Within r2SCAN+rVV10, amorphous Sb$_{0.24}$Te$_{0.36}$S$_{0.4}$ (remark: a learned potential made the glass) is found to have a density of 4.743 g/cm³, a Young's modulus of 19.8 GPa, a mean bond length of 2.597 Å and a formation energy of -0.0615 eV/atom.
Within r2SCAN+rVV10, amorphous Ge$_{0.3}$Si$_{0.34}$S$_{0.36}$ (remark: a learned potential made the glass) is found to have a density of 3.087 g/cm³, a Young's modulus of 56.3 GPa, a mean coordination of 3.27, a mean bond length of 2.323 Å and a formation energy of -0.179 eV/atom.